{"compound": "BaThSc2IrGeN", "space_group": "P4/nmm", "method": "r2SCAN", "crystallographic density D_x [g/cm^3]": 7.84, "energy above the lowest-energy combination of other phases [meV atom⁻¹]": 64, "cohesive energy [eV atom⁻¹]": 5.74, "total density of states (TDOS) at E_F [per eV per atom]": 0.34}
{"compound": "CdAl2SiAs4", "space_group": "P-42m", "method": "r²SCAN+rVV10", "crystallographic density D_x [g/cm^3]": 4.42, "cohesive energy [eV atom⁻¹]": 3.57}